The Hᵢ (q = 0) defect in Ca₂GaAl in Cmcm (32 atoms/cell) was studied in v2-sregTM, where its density of electronic states g(E) within roughly 0.4 eV on either side of the Fermi level equals 0.571 states/eV per atom.